DFT results

When an extra Ru atom in organosilicate glass (SiCOH) whose bridges are one-quarter CH₂ (0 charge state, average over supercells) is calculated with DD-PBE0 on r2SCAN geometries (remark: not checked against measurements; the glass is a bond-switching model; an electronic state is unsure), the ΔE‡ for 10 Å migration from the lowest-energy site is 1.74 eV.
When SrNi3Ge2 in P63/mmc (r2SCAN structure) is calculated with r2SCAN + Boltzmann transport with a constant mean free path (remark: this method missed its lab check; so anisotropic that a polycrystal's value can lie far from the mean), the apparent carrier concentration from the magnitude of the mean Hall coefficient at 295 K is 1.55 ×10²² cm⁻³ and the Hall mobility per nanometre of carrier mean free path (T = 295 K) is 3.04 cm2/V·s.
When an O atom (neighbours Ga at 1.84 Å (which has 4 O), Ga at 1.89 Å (3 O), Ga at 2.13 Å (4 O); 2.36 Å from the defect) at an O vacancy holding one H (charge 0; as H on metal; the missing O was bonded to 3 Ga; nearest metals Ga at 1.6 Å, Ga at 1.9 Å, Ga at 2.3 Å, Ga at 3.4 Å and Ga at 3.6 Å) in amorphous In-Ga-O with In:Ga = 1:5 is calculated with LAK on r2SCAN geometries (remark: not checked against measurements; a learned potential made the glass; this form is never the stable one in HSE06), the A_iso(¹⁷O) is -47.7 MHz, the ¹⁷O hyperfine principal value (smallest in magnitude) is -36.0 MHz, the oxygen-17 principal hyperfine parameter A of intermediate magnitude is -36.2 MHz and the ¹⁷O hyperfine principal value (largest in magnitude) is -71.0 MHz.
When the reaction [Pt(OH)₅(H₂O)]⁻(aq) ⇌ [Pt(OH)₆]²⁻(aq) + H⁺(aq) is calculated with ωB97M-V/SMD//B3LYP-D4 with no outer waters and a literature proton hydration energy (remark: this method missed its lab check; the method's mean absolute error on like measurements is 4.1 log units), the pK_a at 25 °C is 7.5 and the standard Gibbs free energy change for the reaction at 25 °C is 42.8 kJ/mol.
When Fe on Hf's site in HfZrO4 in Pc (polar orthorhombic phase, Hf and Zr in alternate (001) planes, charge +2, spin 2, about C1 symmetry, nucleus: Zr with 7 O at 2.01 to 2.35 Å, 3.28 Å from the atom with the most spin) is calculated with PBEsol on HSE06 geometries (remark: hardly checked against measurements for such a metal; a lower, rearranged state exists; the ground state is unsure; the isotropic part is numerically unsure by about 3 MHz; the isotropic part lacks core polarization), the isotropic hyperfine parameter a for zirconium-91 is -4.64 MHz.
We ran DFT-r2SCAN on a hydroxyl's O at interstitial H (charge -1; with two electrons trapped on metals) in amorphous InGaZnO4 (cooled at 3 K/ps) (remark: such values missed their lab check; a learned potential made the glass; some sites may ionize in a larger cell; some sites aren't minima in HSE06; most sites include a lasting rearrangement of the glass; most sites are probably less stable than at charge +1) and found that its mean magnitude of the ¹⁷O quadrupolar coupling constant C_Q over the 4 sites coordinated by 1 In and 1 Ga is 6.41 MHz, its mean magnitude of the ¹⁷O quadrupolar coupling constant C_Q over the 3 sites coordinated by 1 In and 1 Zn is 5.65 MHz and its mean magnitude of the ¹⁷O quadrupolar coupling constant C_Q over the 3 sites coordinated by 1 In and 2 Zn is 4.95 MHz.
When an O atom (bonded to 3 Ga and 1 Zn at 1.88 to 2.18 Å) in amorphous mixed oxide of indium, gallium and zinc in the atomic proportions 1:3:2 (pristine, quenched model 7) is calculated with HSE06 on r2SCAN geometries (remark: such values missed their lab check; a learned potential made the glass), the ¹⁷O QCC (C_Q) is -2.00 MHz.
When the reaction O-H* + O-HfCl3* → (O)2HfCl2* + HCl (later ligand exchange; following O-H* + HfCl4 → O-HfCl3* + HCl; the grafted Hf is bonded to one O and one OH of the surface) on a-SiO₂ with 4.1 OH/nm² (surface cell area 1.45 nm²) is calculated with rev-vdW-DF2//r2SCAN+rVV10 (remark: not checked against measurements; one patch of a glass that a learned potential made), the energy of reaction to the separated products is 0.68 eV, the energy change of reaction up to the adsorbed products is 0.39 eV and the desorption energy of the volatile product is 0.28 eV.